Simulation summary

## bcc sodium
PW91 results
DOS within ~0.2 eV of E$_F$: 0.459 states/eV per atom
⟨v$_F$⟩: 10.65 10⁵ m/s
Drude plasma energy ħω_p averaged over directions: 6.021 eV
direction-averaged resistivity scaling figure of merit (ρ$_{0λ}$): 14.03 10⁻¹⁶ Ω m²
lab value: plasma energy 5.91 eV (from optical plasma edge, core polarisation neglected)

## rock-salt TiC (Fm-3m), at 3 GPa
PBEsol results
Poisson's ratio (Voigt–Reuss–Hill average): 0.219
longitudinal sound velocity v$_l$ (polycrystalline): 10.30 km/s
transverse elastic wave velocity in the polycrystal: 6.181 km/s
Debye temperature from elastic constants: 951.9 K
lab value: TiC (Fm-3m) at ambient pressure: longitudinal speed of sound 10.03 km/s (298 K), transverse speed of sound 6.1 km/s (ceramic, 96% dense, pulse-echo ultrasonic), Debye temperature 860 K (calorimetric); TiC (rock salt, Fm-3m) at ambient pressure: Poisson's ratio 0.182

## Nowotny–Juza lithium zinc arsenide
PBEsol results
V/N: 17.0 Å³/atom

## zinc blende beryllium telluride, uniaxially strained by -0.5% along [111]
TASK results
harmonic mean of the directional hole effective masses: 0.285 m_0

## ordered Si$_{0.5}$Ge$_{0.25}$Sn$_{0.25}$ (Pmm2), +0.75% (001) biaxial strain
PBEsol results
V/N: 24.1 Å³/atom

## NbSiC$_2$ (P3m1)
r2SCAN results
elastic constant C$_{13}$: 114.8 GPa
elastic constant C$_{33}$: 375.9 GPa
elastic constant C$_{44}$: 66.22 GPa
Drude plasma energy ħω_p averaged over directions: 3.930 eV
free-carrier plasma energy in the ab plane: 3.791 eV
Drude plasma frequency for light polarized along c: 4.194 eV

## barium hexafluorogermanate (BaGeF$_6$) (R-3m)
B3LYP results
calculated min. direct gap: 8.519 eV

## Heusler ZrCu$_2$Al (Fm-3m)
PBEsol results
DOS within ~0.2 eV of E$_F$: 0.317 states/eV per atom
⟨v$_F$⟩: 7.086 10⁵ m/s
Hill-averaged shear modulus G$_H$: 51.69 GPa
VRH-averaged elastic modulus E: 138.2 GPa
elastic constant C$_{11}$: 186.2 GPa
elastic constant C$_{12}$: 118.1 GPa